the aqueous cleavage of the Si-O bond of SiF2-O in the ring SiF2O(SiH2O) (a cluster model of strained SiO2) by F⁻, 3 further explicit waters, etchant at 1 mol/L, associative path | r2SCAN-D4/SMD//B3LYP-D4 (remark: this method missed its lab check; no saddle was found, so a constrained structure stands in for it; in ωB97M-V/SMD it lies below a neighboring minimum, so is no barrier from that side) | ΔG of TS1 for Si-F bond formation at 25 °C with respect to the separate reactants: 30.4 kJ mol⁻¹
C at the Σ5 (210)[001] symmetric tilt grain boundary in bcc Mo, one solute atom per 0.89 nm² | RPBE (remark: the same calculation in r2SCAN missed its lab check) | E_seg,min (from a bulk Mo interstitial site, negative if bound): -2.10 eV
hydroxylated anatase TiO2(001) bearing 4.7 terminal OH groups per nm², etch step *Ti + *OH + HF(g) + HF(g) → *Ti-F + HF(g) + H2O(g) (HF turning OH into H2O, with a second HF as the proton's relay), in-plane supercell area: 1.28 nm2 | HSE06-D3(BJ)//r2SCAN+rVV10 (remark: not checked against measurements; other bonds change too) | reverse barrier from the adsorbed products: 0.32 eV | overall energy barrier, desorption included (largest energy rise from any state to any later state): 0.84 eV
surface reaction SiCl2CH3* → CH3* + SiCl2* on the Si termination of TiSi(210) indexed with b < c < a | RPBE//rev-vdW-DF2 | reaction barrier measured from the adsorbed reactant: 1.34 eV
Ta (No. 229), exchange of a solute Zn atom with a neighboring Ta vacancy, jump distance 2.86 Å, fractional displacement (0.5, 0.5, 0.5) | LAK + a wind-force scattering model (remark: the same calculation in r2SCAN missed its lab check; its sign is often wrong in transition metals) | wind effective charge–resistivity product K for current along the hop direction (negative if the atom is pushed with the electrons): 47 micro-ohm cm
single Si atom adsorbed on a suspended 2H-WS2 monolayer | rev-vdW-DF2 (remark: not checked against measurements) | binding energy of the free neutral atom to the sheet (positive if bound): 1.33 eV
Hf-doped wurtzite Zn0.67Mg0.33O with Hf on 2.08% of cation sites and charge-compensating vacancies on 2.08% of cation sites, zero pressure, one Zn30Mg16HfO48 SQS, single-domain state | HSE06 (remark: not checked against measurements) | elastic stiffness constant C11: 198 GPa | elastic stiffness constant C12: 111 GPa | elastic stiffness constant C13: 96 GPa | elastic stiffness constant C33: 154 GPa | elastic stiffness constant C44: 47 GPa
interstitial H in amorphous InGaZnO4 (cooled at 270 K/ps), mean over samples | HISS + transition-state theory with r2SCAN prefactors (remark: a learned potential made the glass; the activation energy is too high, to judge by measurements) | common logarithm of the defect's effective diffusion coefficient in cm² s⁻¹, 100 °C, EF = EC, trapping at charge -1 included: -21.5 | common logarithm of the defect's effective diffusion coefficient in cm² s⁻¹, 200 °C, EF = EC, trapping at charge -1 included: -17.1 | common logarithm of the defect's effective diffusion coefficient in cm² s⁻¹, 300 °C, EF = EC, trapping at charge -1 included: -14.3 | common logarithm of the defect's effective diffusion coefficient in cm² s⁻¹, 400 °C, EF = EC, trapping at charge -1 included: -12.3
HF* → F* + H* on Si-terminated CoSi2(111) | rev-vdW-DF2 (remark: this method missed its lab check) | reaction barrier measured from the adsorbed reactant: 0.31 eV | transition-state energy relative to the gas-phase reactant: 0.08 eV
GaAs (F-43m) at 6.25% Si occupancy of the Ga site (1.4×10²¹ Si atoms per cm³), periodically repeated neutral dopants, lattice constants fixed at the undoped r2SCAN values, no SOC | r2SCAN (remark: not checked against measurements) | no. of mobile electrons per dopant atom: 1
N dangling bond (backed by three Ga) with added H near the interface of Al2SiO5 on GaN(0001), 1.2 Å deep in GaN, interface 2, N-face (000-1) GaN/Al2SiO5 | HISS (remark: one site in one model; a lower structure may be missing; not checked against measurements) | energy of reaction for passivation, with the atomic chemical potential fixed by H2 molecules and EF at the centre of the GaN band gap (negative if energy is released): -2.62 eV
amorphous In-Ga-Zn oxide (In:Ga:Zn = 2:1:3), O atom (bonded to 1 Ga and 2 Zn; to 2 Ga and 2 Zn without the defect; 2.14 Å from the defect) at an O vacancy (charge +2; the missing O was bonded to 1 In, 1 Ga and 2 Zn; nearest metals Zn at 2.1 Å, Zn at 2.1 Å, In at 2.4 Å, Ga at 2.6 Å and In at 3.0 Å) | HSE06 on r2SCAN geometries (remark: such values missed their lab check; a learned potential made the glass) | ¹⁷O QCC (C_Q): 4.72 MHz
an O dangling bond (backed by one Hf) near the interface of amorphous HfO2 on monolayer WSe2, 1.2 Å into the amorphous HfO2 from interface 1, total charge 0, reaction: O-H + H′2 → O-H′ + HH′ | r2SCAN+rVV10 (remark: one path at one site in one model; more than one step, with one saddle converged; not checked against measurements) | energy of the transition state with respect to a lone neutral passivated site and a free H2 molecule: 0.61 eV
gas-phase dissociation Ti(NMe2)(OH)2 → Ti(OH)2 + NMe2 | CCSD(T)//ωB97X-D3(BJ) (remark: not checked against measurements) | energy required to break the bond at T = 0 K: 3.75 eV
amorphous SiO2 with 4.1 OH per nm², reaction [C2F3O2]* + HfCl4 → Cl* + [C2F3O2]HfCl3 at a full inhibitor layer of CF3COOH (bound by CF3COOH + OH* → C2O2F3* + H2O; 3.4 per nm²), less one molecule per cell,, 1.45 nm² cell, gas at 10 Pa | transition-state theory on optB88-vdW//r2SCAN+rVV10 (remark: not checked against measurements; one patch of a glass that a learned potential made; the slab has a lower form; with estimated vibrations) | log10 of the net rate per site in s⁻¹ at 150 °C, ignoring competing reactions: -4.4 | log10 of the net rate per site in s⁻¹ at 250 °C, ignoring competing reactions: -3.7 | log10 of the net rate per site in s⁻¹ at 350 °C, ignoring competing reactions: -3.2
reaction Al(C2H5)(EtCp)* → Al(C2H5)* + (EtCp)* on Al-terminated RuAl(100) | rev-vdW-DF2 | r(Al···C) of the scissile bond in the transition structure: 2.55 Å | ν_imag of the transition state (magnitude, slab frozen): 43 cm-1 | net Bader charge on the adsorbate in the activated complex: -0.92 e | ΔE_ZPE‡ for the forward reaction: -0.02 eV
Ti replacing Zr in the TiN(001)/m-ZrO2(010)/TiN(001) stack with 5.5 additional O per square nanometre, 7-fold O-coordinated site in m-ZrO2, 10.7 Å from the electrode's outermost plane at interface 1, 9.2×10¹³ cm⁻² | LAK (remark: one site in one model; not checked against measurements) | formation energy at the electrode's Fermi level (against hcp Ti and hcp Zr): 1.47 eV
amorphous 4:2:3 indium-gallium-zinc oxide, O atom (of a hydroxyl; neighbours Ga at 1.93 Å (which has 4 O), In at 2.28 Å (6 O); H at 1.010 Å; 1.01 Å from the defect) at interstitial H (charge +1; as a hydroxyl; nearest metals Ga at 2.4 Å, In at 2.7 Å, Ga at 2.8 Å, In at 2.8 Å and In at 2.8 Å), broadening width 1 eV, energies corrected to reproduce the experimental peak in ZnO | LAK with a full core hole on r2SCAN geometries (remark: such values missed their lab check; a learned potential made the glass) | X-ray absorption onset E_onset at the O K edge (0.25 Mb criterion): 533.32 eV | centroid energy of the O K-edge absorption spectrum between 528 and 548 eV: 539.29 eV | O K-edge XANES peak energy (peak 1 of 2): 534.8 eV | O K-edge absorption peak energy (2nd of 2 peaks): 539.1 eV
Si-doped wurtzite Al0.75Sc0.25N with Si on 6.25% of cation sites and charge-compensating vacancies on 2.08% of cation sites, (0001) film, εxx = εyy = 0%, single SQS cell (Al32Sc12Si3N48), single ferroelectric domain | LDA (remark: the same calculation in r2SCAN+rVV10 missed its lab check) | substrate-clamped piezoelectric constant d33,f in the out-of-plane direction: 11.14 pm/V
reaction ReO2F3(g) → ReO2F2(g) + F(g) | PBE0-D3(BJ)//ωB97X-D3(BJ) (remark: not checked against measurements) | energy required to break the bond at T = 0 K: 4.05 eV
RuCl4* on mixed Ru/Si-terminated RuSi(110) (CsCl structure) | RPBE//rev-vdW-DF2 (remark: the same calculation in rev-vdW-DF2 missed its lab check on binding energies) | adsorption Gibbs free energy ΔG_ads(T, p) at T = 200 °C and p = 10 Pa, harmonic approximation: -0.90 eV | adsorption Gibbs free energy ΔG_ads(T, p) at T = 300 °C and p = 10 Pa, harmonic approximation: -0.61 eV | adsorption Gibbs free energy ΔG_ads(T, p) at T = 400 °C and p = 10 Pa, harmonic approximation: -0.33 eV
gaseous ZnCl(NEt2), name: chloro(diethylamido)zinc | ωB97M-V without VV10//ωB97X-D3(BJ) (remark: not checked against measurements) | static electronic polarizability (αxx + αyy + αzz)/3: 14.6 Å^3
otherwise H-passivated Si(001)-2×1 surface, reaction Cl* + H* → HCl(g) (recombinative desorption) at neighbouring atoms of two dimers in one row (Si-Cl and C-H), 2.36 nm² simulation cell | r2SCAN+rVV10 (remark: not checked against measurements; other bonds change too; the surface rearranged as it relaxed) | energy change of reaction, final state = separated products: 3.59 eV | reaction energy, final state = products on the surface before desorption: 3.33 eV | energy cost of desorbing the gaseous product from the surface: 0.26 eV
the aqueous equilibrium [HfCl4(H2O)2] + Cl⁻ ⇌ [HfCl5(H2O)]⁻ + H2O | LC-ωPBE-D3(BJ)/SMD//B3LYP-D4 with no outer waters (remark: the same calculation in ωB97M-V/SMD missed its lab check; the method's mean absolute error on like measurements is 8.8 log units) | log₁₀ K_bind (25 °C): 7.7
amorphous In-Ga-Zn oxide (In:Ga:Zn = 10:1:1), O atom (bonded to 3 In and 1 Zn at 1.97 to 2.36 Å), defect-free, quenched sample 4 | r2SCAN with semicore states (remark: such values missed their lab check; a learned potential made the glass; the sign means little, as η is near 1) | ¹⁷O QCC (C_Q): -1.33 MHz
ReBe2 (No. 194), single-crystalline, (11-20) top surface, I ∥ [0001], specularity parameter p = 0 at all surfaces | r2SCAN + a Boltzmann size-effect model (remark: not checked against measurements; its bulk resistivity comes from a calculation that missed its lab check) | resistivity of a 5 nm wide square wire at 295 K: 22.9 micro-ohm cm | resistivity of a 10 nm wide square wire at 295 K: 17.1 micro-ohm cm | resistivity of a 20 nm wide square wire at 295 K: 14.2 micro-ohm cm
O interstitial in an Mo(110)/amorphous Al2O3/Mo(110) stack, at interface 2, 1.3 Å away from the last atomic plane of the electrode, 8.9×10¹³ cm⁻² | r2SCAN (remark: one site in one model) | electrons donated by the defect to the electrode (Bader): -0.98 | O–Al bond length, the shortest bond of the O atom: 2.01 Å | Bader charge on O: -1.28 e
MgO (Fm-3m), F on O's site | DD-RSH-CAM (remark: a further charge may be stable; this method missed its lab check) | q_max (stable charge states): 1 e | q_min (lowest stable charge state): -1 e
bare monoclinic HfO2(001), surface Hf atom (bonded to 6 O; 0.9 Å below the adsorbate-free surface's top heavy atom) beside reacted HBr (split into Br (on Hf) and H (on O)), coverage 0.95 per nm² | r2SCAN+rVV10 (remark: the surface is metastable, as it has a lower form; other products may be lower) | minimum Hf–O bond length: 2.04 Å | distance from Hf to its farthest bonded O neighbor: 2.25 Å
the gas-phase dissociation GeHBr2 → GeHBr + Br | B2GP-PLYP-D3(BJ)//ωB97X-D3(BJ) (remark: not checked against measurements) | energy required to break the bond at T = 0 K: 2.04 eV
decomposition of adsorbed CCHCHCHCHC to adsorbed CHCHCHCHC and adsorbed atomic carbon on the Ir(111) surface | harmonic transition-state theory on rev-vdW-DF2 (remark: this method missed its lab check on barriers) | lg(k_fwd/s⁻¹) at 200 °C: -6.3 | lg(k_fwd/s⁻¹) at 300 °C: -2.7 | lg(k_fwd/s⁻¹) at 400 °C: -0.1 | common logarithm of the rate constant of the back reaction in s⁻¹ per site, at 300 °C and unit coverages: -2.4
Zr(NEtMe)4 adsorbed on bare monoclinic ZrO2(-111), not dissociated, surface concentration 0.75E14 cm-2 | ωB97M-V//r2SCAN+rVV10 (remark: not checked against measurements) | adsorption energy, defined as E(adsorbate/surface) − E(surface) − E(free adsorbate): -4.01 eV